Computed values

We ran HSE06+D3 on Ga2SeS (P21/m) and found that its ΔE relative to the P2/m configuration is 0.691 meV atom⁻¹. We ran PET-OMAD-S (machine-learned potential) on Mg2HfTiN4 (P1) (remark: doubtful: the cells may differ in a second way, such as a distortion that only some of them made, so their differences needn't come from the stated change) and found that its ΔE relative to the P2/m configuration is -4.193 meV atom⁻¹.